Simulation summary

1. single gas-phase pair of neutral Ne and Ca atoms, lowest electronic state found: scalar-relativistic r2SCAN energy of the HOMO with the atoms 0.9 Å apart -3.55 eV, energy of the HOMO with the atoms 1 Å apart -3.51 eV, energy of the HOMO with the atoms 1.1 Å apart -3.47 eV, energy of the HOMO with the atoms 1.2 Å apart -3.43 eV, energy of the HOMO with the atoms 1.3 Å apart -3.42 eV, energy of the HOMO with the atoms 1.4 Å apart -3.42 eV
2. Ag_5 cluster on the clean m-HfO2(-111) surface, lowest form found, unreacted with the surface: r2SCAN+rVV10 (remark: this method missed its lab check) −E_form per atom of the adsorbed cluster, relative to isolated adatoms (positive = stable) 1.01 eV, detachment energy of one atom to an isolated adatom 1.05 eV, energy per atom above the bulk-metal reference 1.18 eV, E_bind per atom, free-atom reference (positive = stable) 1.99 eV, fragmentation energy into adsorbed clusters of 3 and 2 atoms 0.91 eV
3. diamond-cubic Ge (Fd-3m), Y on Ge's site, net spin 0 μB at charge +1 and 1 μB at charge 0: DD-r2SCAN + one-dimensional multiphonon theory with HSE06 coupling (remark: it has rearranged away from the named sites; one charge is never the lowest (negative U); such values missed their lab check badly, and real capture can be far faster) direct multiphonon-emission cross section for valence-band hole capture at 300 K, q = 0 1.7e-14 cm²
4. monoclinic CaCu2Sn2 (C2/m), r2SCAN structure, axes b < c < a: r2SCAN + Boltzmann transport with a constant mean free path (remark: this method missed its lab check) orientation-averaged normal Hall coefficient at 295 K (low field, negative for n-type conduction) 2.31 ×10⁻¹⁰ m³/C
5. adjacent top–bottom Se vacancy pair in free-standing monolayer 1T-PtSe2: HSE06 (remark: depends on the cell's size; not checked against measurements) pair binding energy for neutral defects (energy cost of separating the pair) -0.43 eV
6. decomposition of surface-bound C2H2 to surface-bound CHC and H on Mo(110) with 10.7 coadsorbed O atoms per nm², 1.12 nm² cell: r2SCAN+rVV10//rev-vdW-DF2 (remark: the same calculation in rev-vdW-DF2 missed its lab check on clean surfaces' barriers; the layer rearranges into a lower form than its reference; the layer has a lower arrangement that the search missed; the layer rearranges into a higher form than its reference, and a lower one may exist) Ea,rev (from separately adsorbed products) 0.96 eV
7. fluorite-type AuGa2: r2SCAN (remark: not checked against measurements) Au s contribution to the projected density of states at the Fermi level 2 %, Au-p fraction of the projected DOS at the Fermi energy 5 %, Au d-orbital share of the PDOS at EF 10 %, Ga s contribution to the projected density of states at the Fermi level 18 %, Ga-p fraction of the projected DOS at the Fermi energy 64 %, Ga d-orbital share of the PDOS at EF 1 %
8. V_Ga decorated with H near the a-Al2O3/a-InGaZnO4 interface, 2.2 Å into the amorphous InGaZnO4 from interface 1: HSE06 (remark: one site in one model; shallow levels aren't counted; the passivant doesn't stay bonded at the defect; includes a wider rearrangement of the stack; its depth differs with its charge) stable charge state q at EF = EV (amorphous InGaZnO4) 4 e, stable charge state with the Fermi level at the conduction band minimum of a-InGaZnO4 -2 e
9. β-Si3N4(0001) with surface group densities of 6.0 nm⁻² (OH) and 6.0 nm⁻² (NH), reaction O-H* + Ru(EtCp)(dmpd) → O-Ru(EtCp)* + Hdmpd (Ru(EtCp)(dmpd) = (2,4-dimethylpentadienyl)(ethylcyclopentadienyl)ruthenium), 1.50 nm² cell, gas at 10 Pa: transition-state theory on optB88-vdW//r2SCAN+rVV10 (remark: not checked against measurements; the slab has a lower form) Arrhenius activation energy of the gaseous product's desorption step, 250 °C 1.46 eV, log10 k_des (k_des in s⁻¹) for the gaseous product at 250 °C 6.9
10. ZB AsGa, vacancy on the Ga sublattice next to interstitial H, charge 0, spin 1, about Cs symmetry, nucleus: As with 4 Ga at 2.45 to 2.47 Å, 4.04 Å from the atom with the most spin, mean of 2 alike: DD-PBE0 on HSE06 geometries (remark: the ground state is unsure; the isotropic part lacks core polarization) isotropic hyperfine coupling to arsenic-75 4.55 MHz, b(⁷⁵As) (anisotropic hf term, A∥ = a + 2b) 8.24 MHz
11. monoclinic O2Zr, Cl-for-O substitution next to interstitial H, charge +2, at a 3-fold site of O, C1 symmetry, local vibrational mode: the highest of 2, mainly a stretch of O-H: r2SCAN single-mode anharmonic fundamental ν01 3380 cm^-1, ν_anh(0→2) 6563 cm^-1, anharmonically corrected fundamental band position after H-to-D exchange 2495 cm^-1, anharmonic H/D frequency ratio 1.355, percentage change in wavenumber from harmonic to anharmonic -5.2 %
12. amorphous InGaZnO4 of low density (4.75 g/cm³), O vacancy (charge +1; the missing O was bonded to 1 In, 2 Ga and 1 Zn; nearest metals Ga at 1.9 Å, Ga at 2.1 Å, In at 2.3 Å, Zn at 2.5 Å and Ga at 2.9 Å): r2SCAN (remark: not checked against measurements; a learned potential made the glass; this form is never the stable one in HSE06) In, Ga and H hyperfine-induced ESR width (SD of the full spectrum about its centre) 98.5 mT, standard deviation of the complete electron paramagnetic resonance line shape from hyperfine coupling to all indium, gallium and hydrogen nuclei but the single largest contributor 34.0 mT, effective fraction of the ~170-atom cell over which the spin is delocalised (participation ratio) 0.039
13. CHCHCHC* decomposition to CCHCHC* + H* on the Si termination of C49-TiSi2(021) in the a < c < b cell setting: rev-vdW-DF2 C-H bond length in the transition state (breaking bond) 1.63 angstrom, magnitude of the imaginary frequency at the transition state in the rigid-slab approximation 950 cm^-1, Q_ads^TS (Bader, net) -3.05 e, ΔE_ZPE‡ for the forward reaction -0.16 eV
14. silicon nitride wet-etch step in which two HF molecules cleave the Si-N bond of the model cluster Si(NH2)3-NH2 in water, 3 further explicit waters, etchant at 1 mol/L, its parts already together, associative path: r2SCAN-D4/SMD//B3LYP-D4 (remark: this method missed its lab check; ωB97M-V's Si-N barriers are far below those from measured etch rates) Gibbs free energy barrier at 25 °C (largest rise from the reactants or any preceding minimum) 42.8 kJ mol⁻¹, log10 of the reaction rate per bond in 1/s from the Eyring equation at 25 °C with the preassociated etchant complex at 1 M 5.3
15. a-SiO2 with 4.1 OH/nm², reaction O-H* + SiCl4 → O-SiCl3* + HCl (first ligand exchange), 1.45 nm² cell: ωB97M-V//r2SCAN+rVV10 (remark: r2SCAN+rVV10 missed its lab check on barriers; one patch of a glass that a learned potential made) surface reaction barrier from the adsorbed reactant, E_act 1.20 eV, transition state energy with respect to the isolated reactants 0.55 eV, activation energy of the reverse reaction starting from the adsorbed products 1.24 eV, overall reaction barrier, maximum energy rise from any state to a subsequent state, including product desorption 1.20 eV
16. formation of [VOF(H2O)4]⁺ by H⁺-coupled single-electron reduction of [VOF(OH)(H2O)3]⁺ in water: ωB97M-V/C-PCM//B3LYP-D4 with no outer waters (remark: the same calculation in ωB97M-V/SMD missed its lab check) standard half-cell reduction potential versus SHE 1.48 V